Calculated properties

DFT (PBE) gives rhombohedral Sr₄SSe₃ (#166) (-0.5% uniaxial strain parallel to [112̄0]) a hole mass (harmonic mean over directions) of 0.464 m_e, an energy relative to the unstrained cell of 0.170 meV/atom and a uniaxial stress, positive in tension of -0.317 GPa.

DFT (PBEsol) predicts that monoclinic RbK₅I₆ (#12) has a volume of 43.7 Å³ per atom.